HSE06 hybrid DFT run on SiGeO4 (P1), at 4 GPa finished: calculated smallest valence-to-conduction band gap at the same k-point = 6.595 eV
B3PW91 run on B3As2Sb (P3m1, no. 156), biaxially strained by -2.25% in the (10-10) plane finished: calculated smallest valence-to-conduction band gap at the same k-point = 2.597 eV